Calculated properties

crystal & system & theory & remark & result \\
\hline
low-density non-crystalline InGaZnO$_4$ (mass density 4.75 g/cm³) & Zn atom (bonded to 4 O; 3.64 Å from the defect) at interstitial H (charge -1; as H on metal; nearest metals Ga at 1.7 Å, Zn at 1.7 Å, Zn at 3.4 Å, In at 3.6 Å and Zn at 3.6 Å) & DFT-r2SCAN & such values missed their lab check; a learned potential made the glass; usually not the lowest form at this charge & quadrupole coupling C_Q of ⁶⁷Zn -8.0 MHz; field-gradient asymmetry η 0.39 \\
reaction Ti(N(CH3)2)2(NH2)(Cp)* → Ti(N(CH3)2)(NH2)(Cp)* + N(CH3)2* on N/Ti-terminated TiN(100) & - & harmonic transition-state theory on RPBE//rev-vdW-DF2 & the barrier may be too low, as DFT didn't follow the whole path & log10 of the forward rate constant in s⁻¹ (200 °C) 8.5; log10 of the forward rate constant in s⁻¹ (300 °C) 9.2; log10 of the forward rate constant in s⁻¹ (400 °C) 9.7; log10 of the backward rate constant in s⁻¹ (300 °C, per site at unit coverages) -1.3 \\
amorphous Si$_3$N$_4$ bearing 4.3 NH$_2$ and 4.3 NH nm⁻² compared with amorphous SiO$_2$ bearing 4.1 OH nm⁻² & initial uptake of bis(cyclopentadienyl)dimethylhafnium with no inhibitor, precursor at 10 Pa & transition-state theory on optB88-vdW//r2SCAN+rVV10 (no better than guessing on published processes) & r2SCAN+rVV10 missed its lab check on sticking probabilities; first steps on ideal surfaces, not a film's selectivity; one patch of a glass that a learned potential made; the slab has a lower form; this approach missed its lab check on selectivity & log10 of the uptake rate on Si3N4 over that on SiO2 (150 °C) -7.0; log10 of the uptake rate on Si3N4 over that on SiO2 (250 °C) -7.0; log10 of the uptake rate on Si3N4 over that on SiO2 (350 °C) -7.0 \\
gas-phase reaction BH2(NH2) → BH2 + NH2 & - & CCSD(T)//PBE0-D3(BJ) & not checked against measurements & bond dissociation enthalpy at 298 K 585.8 kJ/mol \\
a 3-atom Ti cluster on W(110) & lowest flat-lying form & r2SCAN+rVV10 & - & shortest Ti-Ti distance within the cluster 2.80 Å; shortest distance to a surface W atom 2.56 Å; net Bader charge on the cluster 2.17 e; net Hirshfeld spin moment on the cluster 2.3 μB; adhesion energy against the free cluster frozen in this shape (positive if bound) 12.75 eV \\
non-crystalline Al$_2$O$_3$ with 7.2 surface OH groups per square nanometer & reaction O-H* + MoO2Cl2 → O-MoO2Cl* + HCl at a full inhibitor layer of hexafluoroacetylacetone (enol) (bound by Hhfac + OH* → C5HO2F6* + H2O; 2.7 per nm²), 1.11 nm² cell & r2SCAN+rVV10 & not checked against measurements; one patch of a glass that a learned potential made; the slab has a lower form & transition-state energy (relative to the separated reactants) 0.68 eV; activation barrier (from the adsorbed state) 1.17 eV; reaction energy (from the separated reactants to the adsorbed products) 0.16 eV; reaction energy (from the separated reactants to the separated products) 0.29 eV \\
monoclinic (P21/c) HfO2 with Yb on 6.25% of the cation sites and compensating vacancies on 1.56% of the O sites & stress-free, one quasi-random Hf30Yb2O63 cell & DFT-HSE06 & not checked against measurements & mean optical permittivity 4.21 \\
amorphous SiO$_2$ with a methylated surface, used as a model of SiOCH, having 2.8 Si-CH$_3$ and 1.4 OH per square nanometer & reaction PhCOOH → C7H5O2* + H* (by O-H scission, opening one of the surface's Si-O bonds; PhCOOH = benzoic acid), 1.45 nm² cell, gas at 10 Pa & transition-state theory on optB88-vdW//r2SCAN+rVV10 & r2SCAN+rVV10 missed its lab check on sticking probabilities; one patch of a glass that a learned potential made; the product can fall back, so it assumes a further step that takes 1 s; the slab may have a lower form; with estimated vibrations & log10 of the net rate per site in s⁻¹, ignoring competing reactions (150 °C) -13.0; log10 of the net rate per site in s⁻¹, ignoring competing reactions (250 °C) -13.3; log10 of the net rate per site in s⁻¹, ignoring competing reactions (350 °C) -13.5; log10 of the net rate per site in s⁻¹, ignoring competing reactions (450 °C) -13.7 \\